Crystal & Space group & System & Method & Electron affinity (EA) [eV] & experiment \\
\hline
PbCl2-type thorium(IV) sulfide(001) slab & - & film thickness 4.3 Å & PBE0 & 3.1 & - \\
ordered Mg₀.₅Zn₀.₅O(010) slab & Pmmn & film thickness 6.4 Å & DFT-PBEsol & 3.0 & - \\
boron nitride (BN) & F-43m & (110) surface, film thickness 3.8 Å & PBE0@PBE & 4.9 & BN (cubic, F-43m): electron affinity = -0.3 eV \\
GeSiN2O & P21 & (100) surface, 9.6 Å film & WC & 3.7 & - \\